Task: estimate the HISS result for a MgZrN2(1 1 0) slab in I41/amd, #141 (14.1 Å film).
Answer: ionization potential (IP) 4.7 eV

Q: What does DFT-r2SCAN give for a neutral Pd-on-Bi antisite in Pd3Bi2S2 in I213 (28-atom cell, from the pure elements)?
A: The E_f is 1.1 eV.

Task: estimate the MACE-MPA-0 (machine-learned potential) result for a TiVRuSn(1 1 0) slab in F-43m, #216 (4.4 Å film).
Answer: surface energy σ 1.6 J m⁻²

Q: What does OFR2 give for Sc6As2Te3Se in C2/m?
A: The near-Fermi-level density of states (DOS, window half-width ≈ 0.4 eV) is 0.522 states/eV per atom.

Q: What does PET-OMat-S (machine-learned potential) give for MnCuFe8Pd4Ni2 in I4/mmm, #139?
A: The VRH shear modulus G is 69.40 GPa, the VRH Young's modulus is 173.9 GPa, the frequency of the highest optical mode at Γ in the computed cell is 264.8 cm^-1, the E_mix (ref. MnFe4Pd2Ni and CuFe4Pd2Ni, both P4/mmm) is 13.38 meV per atom, the ν_H is 0.253 and the longitudinal wave speed c_L in a polycrystal is 4.817 km s⁻¹.

Q: What does DFT-HSE06 give for a Cs2CaClI3(0 1 0) slab in Immm, #71 (6.0 Å film)?
A: The calculated lowest direct bandgap is 5.013 eV.

Q: What does DFT-PBEsol give for a Pt-on-In substitution in In2Si2O7 in Fd-3m, #227 (1 in 8)?
A: The net spin magnetisation per cell is 1 μ_B and the maximum local spin moment is 0.478 μ_B.

Q: What does DFT-r2SCAN give for a Co-on-Fe substitution (next to 8 Fe) in Fe3Al in Fm-3m, #225 (1 in 24)?
A: The near-Fermi-level density of states (DOS, window half-width ≈ 0.4 eV) is 0.753 states/eV per atom, the spin polarization near E_F is -54.52 %, the net spin magnetisation per cell is 58.89 μ_B and the maximum local spin moment is 2.702 μ_B.